{"formula": "InGaPSb", "sg": "R3m, rhombohedral", "case": "neutral H at an interstitial site, vs. pure elements, 28 atoms/cell", "xc": "PET-OMat-S (machine-learned potential)", "E_f [eV]": 0.40}
{"formula": "NiPt₇", "sg": "Fmmm, orthorhombic", "case": "small pair separation", "xc": "r2SCAN", "remark": "doubtful", "binding energy Eb of the defect pair (negative for attraction) [eV]": -0.418}
{"formula": "GeSi₄", "sg": "C2, monoclinic", "case": "neutral Si self-interstitial, 30-atom host supercell", "xc": "PBEsol", "largest displacement magnitude among host-lattice atoms [Å]": 0.153}
{"formula": "YSc₂Al₂N₅", "sg": "C2/m, monoclinic", "xc": "LDA", "electron effective mass [m0]": 0.30}